Computed values

When adsorbed SiCl3CH3 on Si-terminated C54-TiSi2(111) is calculated with optB88-vdW//rev-vdW-DF2 (remark: the same calculation in rev-vdW-DF2 missed its lab check), the adsorption energy (negative if bound) is -0.50 eV and the formation energy (against CH4(g), SiH4(g), HCl(g) and H2(g)) is -2.96 eV.
When NH2/a-SiO2 (2.1 OSiMe3 nm⁻², 2.1 OH nm⁻²) (molecularly adsorbed at 0.69 per nm²) is calculated with rev-vdW-DF2//r²SCAN+rVV10 (remark: not checked against measurements; distant slab atoms move, so it may depend on the cell's size; one small patch, and a learned potential made the glass; the surface is metastable, as it has a lower form; at best metastable, as a reacted form is lower in r2SCAN+rVV10), the adsorption energy (negative if bound) is -0.58 eV.
When adsorbed WOCl4 on unpassivated Si(100) with a p(2×2) buckled-dimer reconstruction (molecularly adsorbed at 0.85 per nm²) is calculated with RPBE-D3//r²SCAN+rVV10 (remark: the same calculation in r2SCAN+rVV10 missed its lab check; its spin isn't that in which it was relaxed; not fully relaxed; at best metastable, as a reacted form is lower in r2SCAN+rVV10), the adsorption energy (negative if bound) is -1.72 eV.
We ran ωB97M-V//r²SCAN+rVV10 on benzotriazole adsorbed on β-Si3N4(0001) with 6.0 F and 6.0 NH per nm² (molecularly adsorbed at 0.67 per nm²) (remark: not checked against measurements) and found that its adsorption energy (negative if bound) is -0.73 eV.
When RuCpEt(CO)2 adsorbed on Ru(0001), with a quarter layer of O in hcp hollows (2×2) (molecularly adsorbed at 0.99 per nm²) is calculated with vdW-DF2 (remark: not checked against measurements; at best metastable, as a reacted form is lower in r2SCAN+rVV10), the adsorption energy (negative if bound) is -0.60 eV.
When hexafluorobutadiene adsorbed on fluorinated monoclinic HfO2(-111), with 18.3 F per nm² (coverage 0.76 per nm², intact) is calculated with r²SCAN+rVV10 (remark: not checked against measurements; the surface is metastable, as it has a lower form), the adsorption energy (negative if bound) is -0.65 eV.
We ran rev-vdW-DF2 on 3-hexyne adsorbed on TiN(111), with a full layer of O in the places of the next N, and H on one O in three (molecularly adsorbed at 0.62 per nm²) (remark: not checked against measurements; an idealized termination) and found that its adsorption energy (negative if bound) is -0.78 eV.
When RuCp2 adsorbed on a free monolayer of WSe2 (molecularly adsorbed at 0.66 per nm²) is calculated with HSE06-D3//r²SCAN+rVV10 (remark: not checked against measurements), the adsorption energy (negative if bound) is -0.75 eV.
We ran RPBE-D3//r²SCAN+rVV10 on adsorbed WOCl4 on unpassivated Ge(100) with a p(2×2) buckled-dimer reconstruction (molecularly adsorbed at 0.78 per nm²) (remark: the same calculation in r2SCAN+rVV10 missed its lab check; at best metastable, as a reacted form is lower in r2SCAN+rVV10) and found that its adsorption energy (negative if bound) is -1.22 eV.
We ran RPBE-D3//r²SCAN+rVV10 on AlCl3/TiO2-terminated tetragonal SrTiO3(001) (clean) (molecularly adsorbed at 0.83 per nm²) (remark: not checked against measurements; partly dissociated, with a bond stretched by over 18%; the real surface's reconstruction is left out; counts from the monomer, though the vapour can be largely dimers) and found that its adsorption energy (negative if bound) is -3.31 eV.
We ran optB88-vdW//rev-vdW-DF2 on CH3CH2I on CH2CHCH2/Mo(110) at a precoverage of 2.7 CH2CHCH2/nm² (surface cell area 1.12 nm²) (remark: the same calculation in rev-vdW-DF2 missed its lab check on clean surfaces) and found that its adsorption energy (negative if bound) is -1.15 eV and its change in adsorption energy from the clean surface (positive if weaker) is 0.26 eV.
We ran rev-vdW-DF2//r²SCAN+rVV10 on adsorbed CO on the clean p(2×2)-reconstructed Si0.5Ge0.5(100) surface with buckled dimers (molecularly adsorbed at 0.82 per nm²) (remark: the same calculation in r2SCAN+rVV10 missed its lab check; one random arrangement of the alloy) and found that its adsorption energy (negative if bound) is -1.03 eV.
We ran vdW-DF2 on benzaldehyde adsorbed on bare Cu(111) (coverage 1.14 per nm², intact) (remark: the same calculation in r2SCAN+rVV10 missed its lab check) and found that its adsorption energy (negative if bound) is -0.54 eV.
We ran r²SCAN+rVV10 on GaMe3 adsorbed on amorphous Al2O3 with 7.2 F per nm² (molecularly adsorbed at 0.90 per nm²) (remark: not checked against measurements; one small patch, and a learned potential made the glass; the surface is metastable, as it has a lower form; at best metastable, as a reacted form is lower in r2SCAN+rVV10; a bond of the surface opens) and found that its adsorption energy (negative if bound) is -0.97 eV.
We ran ωB97M-V//r²SCAN+rVV10 on atomic O adsorbed on fluorinated bixbyite Y2O3(111), with 3.1 bridging F per nm² (coverage 0.52 per nm²) (remark: not checked against measurements) and found that its adsorption energy (negative if bound) is -2.86 eV and its adsorption energy (against half a free O2 molecule) is -0.19 eV.
We ran vdW-DF2 on EtOH adsorbed on bare NiAl(110) (coverage 1.08 per nm², intact) (remark: the same calculation in r2SCAN+rVV10 missed its lab check) and found that its adsorption energy (negative if bound) is -0.59 eV.